Calculated properties

C18H8N4O2 (space group C2/m)
functional: r2SCAN+D3(BJ)
remark: without LO-TO splitting
highest zone-center phonon: 3190 cm-1

NaLiCuF6 (space group P-31c)
functional: HSE06
largest spin moment on one atom: 0.556 μB

β-diplatinum silicide, +3.38% shear deformation between [0001] and [1-100]
functional: MACE-MPA-0 (machine-learned potential)
energy relative to the unstrained cell: 3.159 meV/atom
shear stress: 1.997 GPa

Ba-Ca-Sn compound BaCa2Sn (space group Cmcm)
functional: HSE06
density of states within about 0.2 eV of the Fermi level: 0.214 states/eV per atom
shear modulus (Hill average): 15.02 GPa
Young's modulus (Hill average): 37.08 GPa
Poisson's ratio (Hill average): 0.234
longitudinal speed of sound in a polycrystal: 3.551 km/s
transverse speed of sound in a polycrystal: 2.092 km/s

Hf2TaCoSi4 (hafnium tantalum cobalt silicide) (space group Pmm2)
functional: r2SCAN-L
remark: doubtful: it includes the strain energy of another functional's geometry
formation energy: -0.27 eV/atom

Ba2UCrO6 (space group P4/mmm), P4/mmm order with 33% unlike pairs
functional: M06-SX
computed band gap: 3.47 eV

Nb3B4 (space group Immm), -1% biaxial strain in the (100) plane
functional: HSE12s
computed band gap: 0.00 eV
measured: unstrained Nb3B4 (Immm): band gap = 0 eV (metallic, no gap)

C6H16Al2Cl4N2 (space group P-1), external pressure of 0.5 GPa
functional: TASK
electron effective mass: 0.93 m_e

Co-Ni-Mn compound CoNiMn2 (space group P-6m2)
functional: MACE-MPA-0 (machine-learned potential)
lowest optical phonon at the zone centre (negative if imaginary): 60.47 cm⁻¹

C2H6Zn (space group P2_1/c), external pressure of 8 GPa
functional: r2SCAN+D3(BJ)
computed band gap: 4.17 eV

W5As4 (tungsten arsenide) (space group I4/m)
functional: r²SCAN
density: 13.26 g/cm³
mean distance to the nearest neighbour: 2.525 Å
lattice constant a: 9.627 Å
lattice constant c: 3.294 Å
mean distance from the As site to its 6 nearest neighbours: 2.622 Å

MnCoGe (manganese cobalt germanide) (space group P-62m)
functional: PET-OMat-S (machine-learned potential)
shear modulus (Hill average): 60.87 GPa
Young's modulus (Hill average): 160.1 GPa
elastic constant C11: 216.3 GPa
elastic constant C12: 93.35 GPa
elastic constant C13: 117.8 GPa
elastic constant C33: 209.5 GPa